Calculated properties

Al₂CdSeTe₃ [P1] by r²SCAN → lowest q = 0 optical phonon frequency ν_opt (minus sign if imaginary) 53.61 cm-1, ε∞ (isotropic average) 6.681, n∞ (orientational average) 2.585
gold indium iodide AuInI₄ [I-4] by PBEsol+D3 → lowest q = 0 optical phonon frequency ν_opt (minus sign if imaginary) 27.73 cm-1
BaSi2 [P6/mmm], -1% biaxial strain in the (11-20) plane by GGA-PBEsol → lowest q = 0 optical phonon frequency ν_opt (minus sign if imaginary) -67.28 cm-1
Cs3Ag2Cl2Br3 [I4/mmm], +2% uniaxial strain along [110] by r²SCAN → lowest q = 0 optical phonon frequency ν_opt (minus sign if imaginary) 15.44 cm-1, ε∞ (isotropic average) 2.869, n∞ (orientational average) 1.694
aluminium vanadate [C2/m] by GGA-PBEsol → lowest q = 0 optical phonon frequency ν_opt (minus sign if imaginary) 96.22 cm-1, ε∞ (isotropic average) 4.131, n∞ (orientational average) 2.033
palmierite-type Ba3Nb2O8 [R-3m], -3% biaxial strain in the (10-10) plane, other dimensions held by GGA-PBEsol → lowest q = 0 optical phonon frequency ν_opt (minus sign if imaginary) -65.70 cm-1, ε∞ (isotropic average) 4.030, n∞ (orientational average) 2.007
Mo-Ru-Zn compound MoRu₂Zn [Fm-3m], under 10 GPa by LDA → lowest q = 0 optical phonon frequency ν_opt (minus sign if imaginary) 164.2 cm-1
InAlPAs [Pmm2], +1.5% uniaxial strain along [001] by r²SCAN → lowest q = 0 optical phonon frequency ν_opt (minus sign if imaginary) 50.26 cm-1
Y-Pt-Pd compound YPt₂Pd [P4/mmm] by PET-OMat-S (machine-learned potential) → lowest q = 0 optical phonon frequency ν_opt (minus sign if imaginary) 109.9 cm-1
tantala [Cmmm], +2.4% biaxial strain parallel to (010) by r²SCAN → lowest q = 0 optical phonon frequency ν_opt (minus sign if imaginary) -248.8 cm-1, ε∞ (isotropic average) 5.033, n∞ (orientational average) 2.244; vs measured: unstrained Ta2O5 (phase not stated): electronic permittivity 4.8, refractive index 2.28 (at 400 nm)
CNNbTi [P4/mmm], lattice fixed to that of ZrNbCN by BEEF-vdW → lowest q = 0 optical phonon frequency ν_opt (minus sign if imaginary) 153.4 cm-1
HfZrSe3Te [P3m1] by r2SCAN+rVV10 → lowest q = 0 optical phonon frequency ν_opt (minus sign if imaginary) 21.92 cm-1